Crystal, Space group, System, Theory, Calculated electronic band gap [eV], observed
AlInN₂, P6̄m2, -, PBE0@PBE, 2.6, "Al0.5In0.5N (alloy, wurtzite, P63mc): optical gap 2.56 eV (film, sputtered on sapphire, degenerate n-type 10^20-10^21 cm-3, Burstein-Moss shifted)"
GaIn₃Se₄, I4̄2m, -, r2SCAN meta-GGA, 0.0, -
orthorhombic ZnGeN₂, -, +3% shear strain between [001] and [010], HSE06@PBE, 3.2, unstrained ZnGeN2 (Pna21): band gap 3.2 eV
Al₂GaScO₆, R3, -, GW (G0W0@PBE), 6.6, -
SnGeGaSb3Te8, Pm, -2.4% uniaxial strain along [010], DFT-LDA, 0.0, -
AgNO2, Imm2, -, GW (G0W0@PBE), 3.0, -
NbMoS₄, P6̄m2, +2.4% biaxial strain in the (0001) plane, GFN1-xTB (tight binding), 0.0, -
PtHfS₂Se₂, P3m1, -, DFT (PBE), 0.2, -
Ti₂Mo₂Si₃Ge, Pm, -, DFT (PBE), 0.0, -
ZnBaSeTe, R3m, -, DFT (PBE), 1.1, -
SiCO4, P21, -1.2% biaxial strain in the (001) plane, DFT (PBEsol), 6.3, -
Co₇Si₄, P6̄m2, -, rSCAN, 0.0, -
ZnSiO₃, Cm, -, GW (G0W0@PBE), 3.1, -
tetragonal SnK₂Cl₆, -, +1.5% uniaxial strain along [001], rSCAN, 3.2, -
CdPbS₂, Cm, -0.75% uniaxial strain along [001], DFT (PBEsol), 0.9, -
Ta₂C, Pbcn, -, WC, 0.0, "Ta2C (hexagonal L'3 type, P63/mmc): band gap 0 eV (a metal, no gap)"